Crystal, Symmetry, Case, Theory, Remark, Result
low quartz (silica), -, "Pb_{Si} defect, total magnetization (μB): 1 for q = -1, 0 for q = -2", DFT-HSE06, such energies were too low in their lab check, vertical photoluminescence energy for electron capture at charge -1 1.06 eV; vertical photoionisation energy for electron release from charge state -2 4.73 eV; vertical emission energy for radiative hole capture at charge state -2 3.09 eV; vertical photoionization energy for hole emission from charge state -1 6.76 eV
amorphous oxide with a metal composition of In:Ga:Zn = 1:1:4, -, "O atom (bonded to 1 In and 2 Zn; to 1 In and 3 Zn without the defect; 3.92 Å from the defect) at an O vacancy (charge +2; the missing O was bonded to 2 In, 1 Ga and 1 Zn; nearest metals In at 1.9 Å, Zn at 2.0 Å, Ga at 2.4 Å, In at 2.6 Å and Zn at 3.2 Å)", HSE06 on r²SCAN geometries, such values missed their lab check; a learned potential made the glass, ¹⁷O NMR quadrupolar coupling parameter C_Q 5.15 MHz
CHCHCHC(CH)CHC* dissociation to CCHCHC(CH)CHC* + H* at the (111) surface of rhodium, -, -, optB88-vdW//rev-vdW-DF2, the same calculation in rev-vdW-DF2 missed its lab check, "intrinsic activation energy of the surface step, from the adsorbed reactant 0.51 eV"
monoclinic zirconia, #14, "H hopping between interstitial positions, path: the lowest for long-range travel within one plane, charge +1", DFT-HSE06, a rival form or path lies close; not checked against measurements, "pressure derivative of the migration barrier, dE_m/dP 1.2 Å3; strain derivative of the migration barrier for biaxial strain in the (001) plane (tensile positive) 0 meV/%; strain sensitivity of the diffusion (migration) barrier, ∂Em/∂ε, uniaxial stress along [100], tension positive 2 meV/%"
the third transition state in the aqueous oxidation of the Si-Si bond of SiF3-SiH3 (a cluster model of silicon) by HO2⁻, -, "3 further explicit waters, etchant at 1 mol/L, multistep oxidation; at this point: Si-O forms and 3 H transfers", ωB97M-V/SMD//B3LYP-D4, -, Wiberg bond index of the Si–Si bond to the leaving group 0.79; partial charge on the central Si from IAO population analysis 1.63 e; IAO-derived partial atomic charge on the Si being displaced 0.19 e; Wiberg bond index of the forming Si–O bond 0.45
InGaZnO4, P2/m, "interstitial Ga, Ga and Zn ordered in rows, charge +2, spin 1/2, about Cs symmetry, nucleus: Ga with 4 O at 1.86 to 1.93 Å and 1 In at 2.47 Å, part of the defect, 2.47 Å from the atom with the most spin", DFT-HSE06, this charge is never the stable one; the isotropic part lacks core polarization, ⁶⁹Ga A-tensor eigenvalue of least magnitude 976 MHz; ⁶⁹Ga principal hyperfine coupling constant (second largest in magnitude) 976 MHz; largest-magnitude principal value of the ⁶⁹Ga hyperfine tensor 1101 MHz
amorphous oxide with a metal composition of In:Ga:Zn = 5:1:3, -, "Zn atom (bonded to 4 O and 1 H; to 4 O without the defect; 1.76 Å from the defect) at interstitial H (charge -1; as H on metal; nearest metals Zn at 1.7 Å, Zn at 1.8 Å, Zn at 1.9 Å, In at 3.3 Å and In at 3.3 Å)", DFT-r2SCAN, such values missed their lab check; a learned potential made the glass; usually not the lowest form at this charge, zinc-67 quadrupolar coupling C_Q 13.5 MHz; asymmetry ηQ of the quadrupole coupling tensor 0.81
cubic yttrium oxide, #206, "Wᵢ defect, atoms exchanged with reservoirs of the pure elements", DFT-HSE06, a lower state may be missing; a hybrid suits this metal reservoir poorly; not checked against measurements, "E_form (EF at midgap) 4.19 eV; defect charge state q (EF at midgap) 3 e; formation energy (charge +5, Fermi level at VBM) -8.04 eV; formation energy (charge +4, Fermi level at VBM) -6.31 eV; formation energy (charge +3, Fermi level at VBM) -4.29 eV; formation energy (charge +2, Fermi level at VBM) -1.01 eV"